First-principles data

Calculations on a H interstitial defect in α-stannous oxide (space group P4/nmm, No. 129) (charge +1, atom: O with 1 H at 0.99 Å and 3 Sn at 2.24 to 2.34 Å, 1.0 Å from the defect) with r²SCAN yield a ground-state q_Bader(O) of -1.34 e and a change in O Bader charge relative to the perfect crystal of -0.02 e.

With RPBE//rev-vdW-DF2, we obtain for the formation of MoO2Br2* and NH* from MoO2(NH)Br2* on the Mo/N-terminated (001) facet of β-phase Mo2N (remark: this method puts whole depositions too far uphill) an energy of reaction with all species adsorbed separately of -1.05 eV.

Calculations on the gas-phase reaction Ru(C6H6)(C4H6) → Ru(C6H6) + butadiene (C4H6: butadiene) with a collision-limit estimate on CCSD(T)//PBE0-D3(BJ) (remark: not checked against measurements) yield an upper limit of log10 k∞ (k∞ in s⁻¹) at 200 °C of -20.5, an upper limit of log10 k∞ (k∞ in s⁻¹) at 300 °C of -13.4 and an upper limit of log10 k∞ (k∞ in s⁻¹) at 400 °C of -8.5.

Calculations on the reaction Al(iBu)3 → Al(iBu)2* + iBu* (Al(iBu)3 = triisobutylaluminium) on bare molybdenum(110) (supercell area of 1.54 nm²) with optB88-vdW//r²SCAN+rVV10 (remark: r2SCAN+rVV10 missed its lab check on barriers) yield a barrier height measured from the adsorbed state of 0.04 eV and a transition-state energy relative to the separated reactants of -2.54 eV.

Calculations on SiFI3 adsorbate on Si-terminated RhSi(011) with the MnP structure (lattice axes b < a < c) with rev-vdW-DF2 (remark: this method missed its lab check on binding energies; some starts fell apart, so it may be short-lived) yield a ΔG_ads (harmonic approximation, 200 °C, 10 Pa) of 0.45 eV, a ΔG_ads (harmonic approximation, 300 °C, 10 Pa) of 0.72 eV and a ΔG_ads (harmonic approximation, 400 °C, 10 Pa) of 0.98 eV.

With r²SCAN+rVV10, we obtain for a surface Zn atom (bonded to 3 O, and to N of the adsorbate; 1.5 Å below the adsorbate-free surface's top heavy atom) beside intact adsorbed Ti(NMe2)4 on bare amorphous InGaZnO4 (coverage 0.86 per nm²) (remark: one small patch, and a learned potential made the glass; at best metastable, as a reacted form is lower) a distance from Zn to its nearest bonded O neighbour of 1.95 angstrom, a distance from Zn to its farthest bonded O neighbor of 2.07 angstrom and a d(Zn–N_ads) of 2.03 angstrom.

Calculations on the reaction O-H* + SiPh(OMe)3 → O-SiPh(OMe)2* + MeOH (SiPh(OMe)3 = trimethoxy(phenyl)silane) on amorphous Al2O3 surface with an OH density of 7.2 nm⁻² (at a gas pressure of 10 Pa, in a 2.22 nm² simulation cell) with transition-state theory on rev-vdW-DF2//r²SCAN+rVV10 (remark: this method missed its lab check on sticking probabilities; a higher saddle may lie on the way; a lower path may exist; an unconfirmed saddle; one patch of a glass that a learned potential made; the saddle may be that of another motion; the slab has a lower form; with estimated vibrations) yield an activation energy of the reaction from the adsorbed state, from the local Arrhenius slope at 250 °C of 0.45 eV, a log10 of the rate constant from the adsorbed state in s⁻¹ at 250 °C of 8.8, a log10(k_rev/s⁻¹) at 250 °C of 8.1 and a lg of the reactive collision probability at the surface at 250 °C of -0.1.

With transition-state theory on r²SCAN+rVV10, we obtain for the reaction [C2H3O2]* + Mo(NMe2)4 → NMe2* + [C2H3O2]Mo(NMe2)3 (Mo(NMe2)4 = tetrakis(dimethylamido)molybdenum) at a full inhibitor layer of acetic acid (bound by AcOH + OH* → C2H3O2* + H2O; 3.4 per nm²), less one molecule per cell, on amorphous SiO2 with 4.1 OH per nm² (1.45 nm² cell, gas at 10 Pa) (remark: not checked against measurements; from a constrained structure, not a true saddle; one patch of a glass that a learned potential made; the slab has a lower form; with estimated vibrations) a log10(net TOF / s⁻¹) at 150 °C, without competing reactions of -6.1, a log10(net TOF / s⁻¹) at 250 °C, without competing reactions of -5.9 and a log10(net TOF / s⁻¹) at 350 °C, without competing reactions of -5.7.